r2SCAN gives the Bi (11-20) surface in P63/mmc (t_film = 10.7 Å) a mean nearest-neighbour (NN) spacing of 3.017 Å, a separation of the film's two opposite outermost atomic planes of 7.872 Å and a shortest interatomic distance d_min of 2.994 Å.
vdW-DF-cx predicts that the (110) surface of ZrCu2In in Fm-3m (9.0 Å film) (remark: doubtful: it includes the strain energy of another functional's geometry) has a surface energy of 1.94 J/m^2.
r2SCAN gives ThCaLi2Te4 in P2/m a unit-cell parameter a of 7.507 Å, a lattice constant b of 4.490 Å and a c lattice constant of 7.676 Å.
r2SCAN predicts that the Pd4HfMg3 (1 1 0) surface in P4/mmm (t_film = 6.9 Å) has a mean nearest-neighbour (NN) spacing of 2.692 Å, a separation of the film's two opposite outermost atomic planes of 4.696 Å and a shortest interatomic distance d_min of 2.607 Å.
HISS gives a sheet of MoO2Cl2 in Cc (2 layers) a theoretical minimum direct band gap of 3.718 eV.
PBEsol gives the (10-10) surface of V2CrB6 in P6/mmm (8.9 Å film) a surface energy of 3.45 J/m^2.
r²SCAN+D4 predicts that the Ga2Ag5Ba (0 1 0) surface in Immm (t_film = 7.5 Å) has a surface energy of 0.90 J/m^2.
HSE06 gives a neutral hafnium vacancy (next to 4 C and 2 N) in ZrHfCN in I-4m2 (supercell size: 32 atoms, reference: pure elements) (remark: doubtful: it includes the strain energy of another functional's geometry) an E_form of 6.62 eV.
BEEF-vdW gives the Sn4Cu2Ni (0 0 1) surface in C2/m (t_film = 5.1 Å) (remark: doubtful: it includes the strain energy of another functional's geometry) a surface energy of 0.54 J/m^2.
LAK gives Ge3SiC4 in Pm an average DOS within approximately ±0.4 eV of the Fermi level of 0.212 states/eV per atom.
v2-sregTM predicts that a neutral Fe vacancy (site 1 of 3) in Fe3PtAl4 in P4/mmm (32-atom cell) has an average DOS within approximately ±0.4 eV of the Fermi level of 0.714 states/eV per atom, a spin polarization near E_F of -33.29 % and a largest local spin magnetic moment μ_spin of 1.512 Bohr magnetons.
HSE12 gives selenium incorporated on the phosphorus sublattice (site 1 of 3) in Al2B6N5P3 in P3m1 (x_Se = 16.7%) (remark: doubtful: the moment doesn't fit the electron count, so bands are partly filled on this k-mesh) a theoretical ε(lowest unoccupied) − ε(highest occupied) of 0.000 eV, a net spin magnetisation per cell of 1.16 Bohr magnetons and a largest local spin magnetic moment μ_spin of 0.373 Bohr magnetons.
HSE06 gives the (001) surface of Sc2TiO5 in Cmcm (20.0 Å film) a surface energy of 1.15 J/m^2.
r2SCAN predicts that the Ti2NiO5 (0 0 1) surface in Cmcm (t_film = 9.8 Å) has a largest local spin magnetic moment μ_spin of 1.645 Bohr magnetons.
rev-vdW-DF2 gives a 2D sheet of CdPb2O2Cl2 in C2/m (1-layer) a cleaving energy of 0.34 J/m^2.
r²SCAN+D3(BJ)-ATM+SOC predicts that the Zn2Ag2Au3 (0 0 1) surface in C2/m (t_film = 12.6 Å) has a theoretical band gap of 0.00 eV.
PBEsol gives the Mo3Ti2Si3 (1 0 0) surface in Ibam (t_film = 9.6 Å) a surface energy of 2.91 J/m^2.
HSE06 predicts that the (100) surface of BaAgBi in P4/nmm (10.0 Å film) has a CBM depth below vacuum of 2.80 eV.
PBEsol gives the ReLi5N4 (0 1 0) surface in Pmmn (t_film = 10.0 Å) a theoretical band gap of 2.48 eV.
PET-OMAD-S (machine-learned potential) predicts that Al3GaIn5As9 in P1 (middle dopant–dopant configuration) has a defect–defect interaction energy (negative if attractive) of 0.077 eV.
HSE06 gives the BiCdKCl6 (11-20) surface in P312 (t_film = 10.4 Å) a theoretical minimum direct band gap of 4.536 eV.
HSE06 gives hexagonal ZrO an average DOS within approximately ±0.4 eV of the Fermi level of 0.023 states/eV per atom.
r2SCAN predicts that Ni3C in P6322 has a unit-cell parameter a of 4.538 Å and a c lattice constant of 4.285 Å.
HSE06 gives PdScLiGe in F-43m a theoretical minimum direct band gap of 1.319 eV.